Formula  Symmetry  Case  Functional  Remark  Electron effective mass [m_e]
NaLiZnSe2  P3m1, #156  -  r²SCAN  -  0.17
C2HgN2Se2  P21/c, #14  uniaxial strain ∥ [010]: -2%  rVV10  -  0.96
Au3NbS3Se  R3m, #160  -  GGA-PBEsol  -  0.22
CuInSi2O6  R3  -  DFT-LDA  -  0.36
BaSrCuAsO  P-1  -  r2SCAN+D4  -  0.74
Si2C3  C2/m, #12  uniaxial strain ∥ [100]: +2%  PBEsol+D3(BJ)  -  0.55
SrCaPb  Pnma, #62  applied [010]–[001] shear of +2.4%  GGA-PBEsol  doubtful: the gap is so narrow that the bands may be inverted  0.15
ZnB2O4 (zinc metaborate)  I4/m, #87  -  PBEsol+D3(BJ)  -  0.62